{"compound": "enol acetylacetone adsorbed on clean Cu(110)", "system": "not dissociated, surface concentration 0.93E14 cm-2", "method": "r2SCAN+rVV10", "deformation energy of the surface [eV]": 0.13, "adsorbate strain energy (distortion/interaction analysis) [eV]": 0.48, "ΔE_int of the deformed adsorbate and slab [eV]": -1.85, "dispersion component of the adsorption energy from the nonlocal correlation functional [eV]": -0.60}